Formula & Space group & Case & Theory & Remark & Surface energy [J/m²] \\
\hline
ordered Rb$_{0.5}$Li$_{0.5}$NO$_3$(101) & #113 & - & DFT (r2SCAN) & - & 0.09 \\
YCoSi2 & Immm & (013) surface, no spin & DFT (r2SCAN) & - & 1.63 \\
Ni$_2$TiO$_4$(210) & #227 & - & r²SCAN+U & - & 1.73 \\
La$_2$Rh$_3$Ge(20$\bar{2}$5) & #166 & - & DFT-PBEsol & - & 1.36 \\
Zn$_2$BeWN$_4$(112) & #82 & - & DFT (r2SCAN) & - & 1.52 \\
CoNiB(233) & #46 & - & DFT (r2SCAN) & - & 2.58 \\
Li$_2$Ca$_2$NdYF$_{12}$(101) & #1 & - & DFT (r2SCAN) & - & 0.76 \\
Zr$_3$O(11$\bar{2}$3) & #166 & - & DFT-PBEsol & - & 1.85 \\
ZrNb$_3$Fe$_8$(114) & #122 & - & DFT (r2SCAN) & - & 2.64 \\
Cd$_3$InCr$_8$AsS$_{15}$(010) & #6 & - & DFT (r2SCAN) & - & 0.93 \\
HfTaOs$_4$Al$_2$(102) & #123 & - & DFT (r2SCAN) & - & 3.16 \\
MgMn$_2$B$_4$(001) & #71 & - & DFT (r2SCAN) & - & 2.73 \\
Zr$_4$PtSi$_4$(10$\bar{1}$) & #14 & - & DFT (r2SCAN) & - & 1.65 \\
ordered SrMg$_{0.5}$Hg$_{0.5}$Sn(0001) & #156 & - & r²SCAN+rVV10 & - & 0.79 \\
Fe$_8$Rh$_7$Ag(211) & #221 & - & DFT (r2SCAN) & - & 2.14 \\
Ti$_4$Mo$_2$Fe$_7$(10$\bar{1}$7) & #166 & - & DFT (r2SCAN) & - & 2.76 \\
RuCa$_{2}$SbO$_{7}$ (011) & Imma & - & DFT (r2SCAN) & may be polar & 1.40 \\
Mn2Ni2GaAs & P21/m & (100) surface & DFT (r2SCAN) & - & 1.31 \\
Ca$_5$Ni$_9$(10$\bar{1}$1) & #160 & - & DFT (r2SCAN) & - & 1.06 \\
ScHg2Sn & I4/mmm & (110) surface & r²SCAN+rVV10 & - & 0.82 \\
Zn$_5$Fe$_5$GaGeS$_{16}$(1$\bar{1}$0) & #1 & - & DFT (r2SCAN) & may be polar & 0.51 \\
As2PoTe2 & R-3m & (01-15) surface & r²SCAN+D4 & perhaps lowered by a distortion & 0.26 \\
CuCr2S4 & Fd-3m & (311) surface & DFT (r2SCAN) & - & 0.85 \\
antiperovskite MgCo$_3$C(110) & - & - & DFT (r2SCAN) & - & 2.32 \\
Cs$_2$InSbCl$_6$(111) & #225 & - & DFT (r2SCAN) & - & 0.08 \\
FeV2O4 & Fd-3m & (211) surface & r²SCAN+rVV10 & may be polar & 1.71 \\
BaIn$_2$BiSb(001) & #62 & - & r²SCAN+rVV10 & - & 0.56 \\
Y$_4$MgFe(111) & #216 & - & DFT (r2SCAN) & - & 0.98 \\
La$_3$Pt$_2$Au$_3$Bi(11$\bar{2}$1) & #189 & - & DFT-PBEsol & - & 0.87 \\
Ca2CuTaO6 & P21/c & (10-2) surface & DFT (r2SCAN) & - & 1.43 \\
CuV$_8$O$_{20}$(011) & #38 & - & DFT (r2SCAN) & - & 0.62 \\
TiNbMn$_4$SnSb(100) & #123 & - & DFT (r2SCAN) & - & 1.26 \\